First-principles data

BeGeN2 in P-3m1
functional: r²SCAN+rVV10
average volume per atom: 10 Å3/atom

Th2Te in P4/nmm
functional: r²SCAN+rVV10
average volume per atom: 30 Å3/atom